Nb3Sc [P2/m, No. 10], uniaxial strain ∥ [100]: -2%
functional: PBE
computed band gap: 0.00 eV

B2 AuZn
functional: AM05
D(E) averaged from about 0.2 eV below to about 0.2 eV above EF: 0.227 states/eV per atom

CdMgW2O8 [P2]
functional: PBE
mean bond length between the Mg site and its 4 nearest neighbours: 2.124 Å

W5Nb [Cmmm, No. 65]
functional: PET-OMAD-S (machine-learned potential)
lowest Γ-point phonon frequency excluding acoustic modes (imaginary reported as negative): 118.5 cm⁻¹

Ti2WNbO8 [Immm, No. 71], uniaxial strain ∥ [100]: +3%
functional: vdW-DF-cx
D(E) averaged from about 0.4 eV below to about 0.4 eV above EF: 0.580 states/eV per atom
elastic strain energy: 8.210 meV atom⁻¹
applied uniaxial stress (σ > 0 for tension): 7.509 GPa

ordered Sn0.5Ge0.5Sb2Te4 [P2/m, No. 10], uniaxial strain ∥ [100]: -0.75%
functional: rev-vdW-DF2
longest Sb bond length in the first coordination shell: 3.234 Å
mean ε_trans: 0.253 %

WTiO5 [Pmc21, No. 26], (001) plane strained biaxially by -2%
functional: PBE
longest W bond length in the first coordination shell: 1.944 Å
strain along the (001) plane normal: 0.739 %

Fe2Ni [Fm-3m, No. 225]
functional: LDA
D(E) averaged from about 0.2 eV below to about 0.2 eV above EF: 1.127 states/eV per atom
spin polarisation of the electronic states near the Fermi level: -77.20 %
highest spin moment of any atom: 2.562 μB

WMo3N4 [Imm2], -3.6% uniaxial strain along [001]
functional: LDA
average volume per atom: 9.7 Å3/atom

cubic perovskite SZO
functional: r2SCAN
modulus of rigidity (Hill average): 98.07 GPa
aggregate Young's modulus Y (VRH): 246.0 GPa
C11: 344.2 GPa
C12: 78.10 GPa
C44: 79.82 GPa
expt.: SrZrO3 (perovskite, Pnma): Young's modulus 169.5 GPa (ceramic, pressureless sintered, nanoindentation)

SnSi2C3 [I-4m2, No. 119]
functional: PBEsol
electron band mass: 0.30 m₀

Zn2SSe [R3m]
functional: PBEsol+D3(BJ)
E_f: -0.73 eV per atom

SnHf3O8 [P-43m, No. 215]
functional: PBE
average volume per atom: 11.2 Å3/atom

ScAlN2 [P3m1], -1.2% uniaxial strain along [11-20]
functional: HSEsol
computed band gap: 4.48 eV

NiPdCo2Fe2 [Cm, No. 8]
functional: EAM (force field)
modulus of rigidity (Hill average): 47.94 GPa
aggregate Young's modulus Y (VRH): 130.4 GPa
Poisson's ratio (Hill): 0.360
longitudinal sound velocity vl (polycrystalline): 4.904 km/s
polycrystalline transverse sound velocity: 2.296 km/s
elastic Debye temperature θD: 336.0 K

B2NP [Ima2, No. 46]
functional: r2SCAN
remark: doubtful: it includes the strain energy of another functional's geometry
energy relative to the R3m ordering: -12.85 meV atom⁻¹